Compound	Space group	System	Method	Result
Ir3RhLa2P4	#115	-	r²SCAN	site moments (Rh) 0.17 μB
MoTl2RbBr6	#14	-	r²SCAN+U+rVV10	magnetisation 0.10 T
C28H34N8O4Se2	#2	-	r²SCAN+rVV10	electrons per atom (filled shells, N 2p) 3.4; band centre from the valence band top (filled shells, N 2p) -5.37 eV; electrons per atom (filled shells, Se 4p) 3.8; band centre from the valence band top (filled shells, Se 4p) -2.51 eV
Ir2GeSi	#31	-	r²SCAN	states at Fermi level with spin-orbit coupling 0.52 per eV per atom
Sn3Pt4PdLa2	#115	-	r²SCAN	nearest neighbours (Pt–Sn) 2.59 Å; nearest neighbours (Pd–Pt) 2.72 Å; nearest neighbours (La–Pt) 3.30 Å
Ti5BBi3	#193	-	r²SCAN	absorption of a small sphere in water (400 to 700 nm) 13 μm²/μm³; absorption of a small sphere in water (700 to 1350 nm) 4.9 μm²/μm³
In2Ag5Cl12	#12	-	r²SCAN+rVV10	band centre from the Fermi level (filled shells, Cl 3p) -3.27 eV
Ca8CuIn2	C2/m	-	r²SCAN	unscreened plasma energy of free electrons 1.99 eV; least unscreened plasma energy over polarisations 1.73 eV; lowest plasmon 10.11 eV; plasmonic quality −ε1/ε2 at 633 nm 0.59; sunlight absorbed by an opaque piece 41 %; daylight through a 10 nm film 39 %
Al3Ru4Ti	#139	-	r²SCAN	plasma frequency 5.24 eV; rms Fermi velocity 4.16 ×10⁵ m/s; resistivity times mean free path 8.28 ×10⁻¹⁶ Ω m²; lowest plasma frequency 4.69 eV; highest plasma frequency 5.50 eV; resistivity times mean free path along best axis 8.00 ×10⁻¹⁶ Ω m²
FeK6Cl8	#71	-	HSE06	calculated band gap 3.92 eV
ZnIr6Sc5	#71	193Ir Mössbauer resonance	r²SCAN	mean isomer shift against Ir metal 0.71 mm/s
PtZr3N	#63	-	r²SCAN	interband ε2 (3 eV) 9.2; interband ε2 (5 eV) 11
BiSnSb2	#123	-	r²SCAN+rVV10	energy of formation 0.03 eV per atom
SnCd3S2F6	#12	-	r²SCAN	energy above hull 53 meV/atom; cohesive energy 3.45 eV/atom; density 5.13 g/cm³; formation energy with spin-orbit coupling -1.978 eV/atom
Gd3Lu13O24	C2	-	HSE06	calculated least direct gap 5.23 eV
Rh9MnTi2	#123	-	r²SCAN	field gradient Vzz (Ti) -0.33 ×10²¹ V/m²; field gradient's asymmetry (Ti) 0.09; quadrupole coupling size (Ti) 1.98 MHz; highest NQR line (Ti) 0.424 MHz; field gradient Vzz (Mn) 0.75 ×10²¹ V/m²; field gradient's asymmetry (Mn) 0.78